| formula | case | functional | remark | result |
|---|---|---|---|---|
| Si2Cl6 on fluorinated rutile SnO2(110) (4.7 terminal F and 4.7 bridging F per nm²) | not dissociated, surface concentration 0.78E14 cm-2 | rev-vdW-DF2//r2SCAN+rVV10 | not checked against measurements; depends on the slab's thickness; at best metastable, as a reacted form is lower in r2SCAN+rVV10 | adsorption energy (negative if bound) -0.48 eV |
| pristine Ru(0001) | ordered monolayer of the thiol C18H38S (R-SH → RS* + ½ H2, R = octadecyl), 5.29 molecules/nm², 1 per cell | rev-vdW-DF2 | - | number of gauche bonds in the tails 0 per cell; mean number of bonds to the surface 3 per molecule; mean bond length from the molecule's S to the surface's Ru 2.34 Å |
| surface reaction Rh(hfac)(CO)2* -> Rh(CF3C(O)CC(CF3)O)(CO)2* + H* over the (211) facet of Rh precovered with 11.2 B per nm² | 1.78 nm² cell, hfac: hexafluoroacetylacetonate | rev-vdW-DF2 | the surface itself rearranges | C-H distance in the transition state (breaking bond) 1.76 Å; magnitude of the transition state's imaginary frequency (rigid slab) 794 cm-1; net Bader charge on the adsorbate in the transition state -1.57 e; zero-point correction to the forward barrier -0.16 eV |
| reaction Ir(MeCp)(chd)* → Ir(MeCp)* + chd* on Ir(111) precovered with 3.7 NH per nm² | 1.61 nm² cell, chd: 1,3-cyclohexadiene | harmonic transition-state theory on RPBE//rev-vdW-DF2 | the layer has a lower arrangement that the search missed; the search may have missed a lower arrangement of the layer; the path may rise further; only an estimate, as no saddle converged; may be too fast, as any rise to the separated fragments isn't counted | log10 of the reaction probability per collision from the gas (300 °C, if the layer doesn't block it) -20.1 |